With HSE06 ΔSCF, we obtain for an O atom (bonded to 1 H at 0.98 Å, 1 Ga at 1.92 Å and 2 In at 2.23 to 2.47 Å; bonded to the added H; 5.8 Å into the amorphous InGaZnO4 from the interface) at C on O's site with added H (charge +7; 4.6 Å into the amorphous InGaZnO4 from the interface) in a stack of amorphous Al2O3 on amorphous InGaZnO4 (remark: atoms' shifts narrowly missed their lab check; one small model of the interface; includes a wider rearrangement of the stack; an unsure alignment; atoms move off their sites) a change in the same atom's O 1s binding energy on introducing the defect of 2.87 eV.
With r2SCAN ΔSCF on r2SCAN+rVV10 geometries, we obtain for an O atom (in OH; bonded to H, and to Si of the surface; donating an H bond to N) of reacted HCOOH (split into OH (on Si) and CHO (on N and Si)) on bare β-Si3N4(0001) (coverage 0.67 per nm²) (remark: not checked against measurements; the surface is metastable, as it has a lower form; other products may be lower) a BE(O 1s) − BE(O 1s of O bonded to H and C in gaseous HCOOH) of -3.27 eV, an O 1s CLS, initial-state component, relative to O bonded to H and C in HCOOH(g) of -1.29 eV and a final-state term of the O 1s core-level binding energy shift relative to the free HCOOH molecule, O bonded to H and C of -1.98 eV.
Calculations on an O atom (neighbours Ga at 1.89 Å (which has 4 O), Ga at 1.93 Å (4 O), In at 2.30 Å (6 O), In at 2.32 Å (5 O)) in In-Ga-O in the amorphous phase (In:Ga at. ratio 3:1) (undefected host, quenched structure no. 6) with r2SCAN ΔSCF (remark: not checked against measurements; a learned potential made the glass) yield an O 1s core-level shift (CLS) from the mean O binding energy in the pristine film of 1.00 eV.
With HSE06 ΔSCF, we obtain for an O atom (bonded to 3 Al at 1.76 to 1.84 Å; 3.4 Å from the defect's centre; 2.3 Å into the amorphous Al2O3 from the interface) at a Ga dangling bond (backed by two As and one O) with added F (charge 0; 0.1 Å into the In0.5Ga0.5As from the interface) in a stack of Al2O3 on cation-terminated In0.5Ga0.5As(001) (remark: atoms' shifts narrowly missed their lab check; one small model of the interface; the alloy is an ordered stand-in) a change in the same atom's O 1s binding energy on introducing the defect of -0.06 eV.
Calculations on an O atom (of a hydroxyl; neighbours Zn at 1.99 Å (which has 4 O), In at 2.17 Å (6 O), Ga at 2.27 Å (5 O); H at 0.982 Å; 0.98 Å from the defect) at interstitial H (charge +1; as a hydroxyl; nearest metals Zn at 2.3 Å, Ga at 2.6 Å, Ga at 2.7 Å, In at 2.9 Å and Zn at 2.9 Å) in In-Ga-Zn oxide (amorphous, 1:1:4 metal atomic ratio) with r2SCAN ΔSCF (remark: a learned potential made the glass; without the cell's charged background, about 0.2 eV higher per unit of positive charge) yield an O 1s core-level shift (CLS) from the mean O binding energy in the pristine film of 1.10 eV.
With PBEsol ΔSCF on r2SCAN+rVV10 geometries, we obtain for an O atom (in C12H10Co2O6; bonded to C; one of 4 alike) of reacted dicobalt hexacarbonyl tert-butylacetylene (rearranged) on bare Al(111) (coverage 0.91 per nm²) (remark: not checked against measurements; other products may be lower) a ΔEB(O 1s) + Φ(adsorbate-free surface), relative to gaseous Co2(CO)6(HC≡CtBu), O bonded to C of -2.51 eV.
With PBEsol ΔSCF on r2SCAN+rVV10 geometries, we obtain for an O atom (bonded to O and Ga of the surface; accepting an H bond from O) of reacted atomic O (turned into HO2 (with OH from the slab, on Ga)) on (010) β-Ga2O3 hydroxylated to 5.8 bridging and 5.8 terminal OH/nm² (adsorbed at a surface density of 0.73 × 10¹⁴ per cm²) (remark: not checked against measurements; other products may be lower; less sure, as electrons probably drifted into a level that the hole pulls down) an O 1s BE shift from O with 2 bonded H neighbors in H2O vapor of -2.46 eV.
Calculations on an O atom (neighbours Ga at 1.83 Å (which has 4 O), Zn at 1.98 Å (5 O), Zn at 2.02 Å (4 O), In at 2.24 Å (6 O); 2.24 Å from the defect) at an O vacancy (charge +2; the missing O was bonded to 2 Ga and 2 Zn; nearest metals Ga at 2.1 Å, Zn at 2.2 Å, Zn at 2.3 Å, Ga at 2.4 Å and In at 3.4 Å) in amorphous InGaZnO4 (cooled at 3 K/ps) with LAK ΔSCF on r2SCAN geometries (remark: not checked against measurements; a learned potential made the glass; without the cell's charged background, about 0.2 eV higher per unit of positive charge) yield an O 1s core-level shift (CLS) from the mean O binding energy in the pristine film of -0.03 eV.
With HSE06 ΔSCF on r2SCAN geometries, we obtain for an O atom (neighbours Ga at 1.96 Å (which has 4 O), Zn at 2.02 Å (4 O), Ga at 2.07 Å (4 O), Zn at 2.10 Å (4 O); 2.48 Å from the defect) at an O vacancy (charge +2; the missing O was bonded to 1 Ga and 3 Zn; nearest metals Ga at 2.1 Å, Zn at 2.3 Å, Zn at 2.4 Å, Zn at 2.5 Å and Zn at 3.2 Å) in Ga-Zn-O in the amorphous phase (Ga:Zn at. ratio 1:2) (remark: not checked against measurements; a learned potential made the glass; without the cell's charged background, about 0.2 eV higher per unit of positive charge) an O 1s core-level shift (CLS) from the mean O binding energy in the pristine film of 0.95 eV.
Calculations on an O atom (neighbours In at 2.12 Å (which has 5 O), In at 2.13 Å (5 O), Ga at 2.20 Å (5 O), In at 2.38 Å (6 O); 2.22 Å from the defect) at an O vacancy (charge +2; the missing O was bonded to 4 In; nearest metals In at 2.2 Å, In at 2.3 Å, In at 2.3 Å, In at 2.5 Å and In at 3.6 Å) in In-Ga-O in the amorphous phase (In:Ga at. ratio 2:1) with LAK ΔSCF on r2SCAN geometries (remark: not checked against measurements; a learned potential made the glass; without the cell's charged background, about 0.2 eV higher per unit of positive charge) yield an O 1s core-level shift (CLS) from the mean O binding energy in the pristine film of 0.16 eV.
With HSE06 ΔSCF, we obtain for an O atom (bonded to 1 H at 0.99 Å and 2 Al at 1.86 to 1.87 Å; bonded to the added H; 1.3 Å into the amorphous Al2O3 from the interface at the N face (000-1) of GaN) at interstitial H (charge +1; 2.1 Å into the amorphous Al2O3 from the interface at the N face (000-1) of GaN) in a stack of Al2O3/GaN(0001) interface (remark: atoms' shifts narrowly missed their lab check; one small model of the interface; the glass has partly ordered; includes a wider rearrangement of the stack) an O 1s CLS vs. mean BE inside defect-free a-Al2O3 of 2.00 eV.
With HSE06 ΔSCF on r2SCAN geometries, we obtain for an O atom (neighbours In at 2.13 Å (which has 5 O), In at 2.29 Å (5 O), In at 2.32 Å (6 O), In at 2.33 Å (5 O); 2.4 Å from the defect) at an O vacancy (charge 0; the missing O was bonded to 3 In; nearest metals In at 1.9 Å, In at 1.9 Å, In at 2.5 Å, In at 3.0 Å and Ga at 3.4 Å) in In-Ga-Zn oxide (amorphous, 3:2:1 metal atomic ratio) (remark: not checked against measurements; a learned potential made the glass) an O 1s core-level shift (CLS) from the mean O binding energy in the pristine film of -0.09 eV.
Calculations on an O atom (bonded to 1 Al at 1.75 Å and 2 Zr at 2.09 to 2.13 Å; 2.3 Å from the defect's centre; 0.4 Å into the amorphous Al2O3 from the interface) at an O vacancy (charge 0; 2.0 Å into the amorphous Al2O3 from the interface) in a stack of amorphous ZrO2 on amorphous Al2O3 with HSE06 ΔSCF (remark: atoms' shifts narrowly missed their lab check; one small model of the interface; includes this model's interface dipole) yield an O 1s CLS vs. mean BE inside defect-free a-ZrO2 of 0.60 eV.
With r2SCAN ΔSCF on HSE06 geometries, we obtain for an O atom (bonded to 2 Hf at 1.98 Å with an angle of 169°; 1.0 Å from the defect's centre; 2.4 Å into the amorphous HfO2 from the interface) at an O vacancy (charge 0; 1.9 Å into the amorphous HfO2 from the interface) in a stack of non-crystalline HfO2 layer over a non-crystalline InGaZnO4 underlayer (remark: atoms' shifts narrowly missed their lab check; one small model of the interface; includes a wider rearrangement of the stack; atoms move off their sites; the carrier is trapped on other atoms nearby) an O 1s CLS vs. mean BE inside defect-free a-HfO2 of -0.56 eV.
With HSE06 ΔSCF, we obtain for an O atom (bonded to 1 H at 1.02 Å, 1 Si at 1.75 Å and 1 Al at 1.85 Å; bonded to the added H; 0.5 Å into the amorphous SiO2 from the interface) at interstitial H (charge +1; 0.1 Å into the amorphous Al2O3 from the interface) in a stack of amorphous Al2O3 on amorphous SiO2 (remark: atoms' shifts narrowly missed their lab check; one small model of the interface; includes a wider rearrangement of the stack) a change in the same atom's O 1s binding energy on introducing the defect of 2.39 eV.
With r2SCAN ΔSCF, we obtain for an O atom (bonded to 5 Al at 1.97 to 2.13 Å; 4.7 Å into the amorphous Al2O3 from the electrode's outer plane) in a stack of amorphous Al2O3 sandwiched between two Pt(111) electrodes (remark: atoms' shifts narrowly missed their lab check; one small model of the interface; the shift's zero is unsure by a few tenths of an eV) a core-level shift (CLS) of O 1s from its mean binding energy in amorphous Al2O3 between 3 and 5.5 Å from the metal of 0.27 eV.